First-principles data

Calculations on rhombohedral CsNa2BiBr6 (R3) with r2SCAN+rVV10 yield a cell volume per atom of 34.1 Å³ per atom.
Calculations on monoclinic C10H10AuClN2S2 (C2/c) with r2SCAN+rVV10 yield a cell volume per atom of 11.8 Å³ per atom.